First-principles data

Mo4S5Se3 [No. 8] was studied in vdW-DF2, where its effective mass of electrons equals 0.84 mₑ.
Within PBE, KYHf2O6 [Amm2] is found to have an effective mass of electrons of 1.20 mₑ.
ZrHfSiO6 [P2] (+4.5% uniaxial strain along [010], other dimensions held) was studied in LDA, where its effective mass of electrons equals 0.64 mₑ.
Within SCAN, InGaAl2O6 (indium gallium aluminum oxide) [No. 146] is found to have an effective mass of electrons of 0.30 mₑ.
Within PBE, Hf2Zr3O10 (hafnium zirconium oxide) [No. 139] (-0.5% biaxial strain in the (001) plane) is found to have an effective mass of electrons of 0.86 mₑ.
Within PBEsol, YGaAlN3 (yttrium gallium aluminum nitride) [No. 44] is found to have an effective mass of electrons of 0.18 mₑ.
Within PBEsol, SnWO5 (tin tungsten oxide) [No. 107] (remark: doubtful) is found to have an effective mass of electrons of 1.08 mₑ.
GeHf5N8 [F-43m] was studied in PBEsol, where its effective mass of electrons equals 0.60 mₑ.
Within PBEsol, Sr2HfZrO6 (strontium hafnium zirconium oxide) [No. 38] is found to have an effective mass of electrons of 0.66 mₑ.
Ba2SbF [P4/mmm] was studied in RPBE, where its effective mass of electrons equals 0.13 mₑ.
Within r²SCAN, Ga3AlAs4 (gallium aluminum arsenide) [No. 38] is found to have an effective mass of electrons of 0.07 mₑ.
Sc3YAl2N6 (scandium yttrium aluminum nitride) [No. 8] was studied in PBEsol, where its effective mass of electrons equals 0.66 mₑ.